crystal & symmetry & functional & result \\
\hline
SrLaI₃ & No. 36 & r2SCAN+rVV10 & crystallographic density Dx 5.36 g/cm^3; E_coh 3.63 eV atom⁻¹ \\
ReMnB & No. 62 & r2SCAN & crystallographic density Dx 13.36 g/cm^3; E_coh 5.91 eV atom⁻¹; Fermi-level density of states 0.49 per eV per atom \\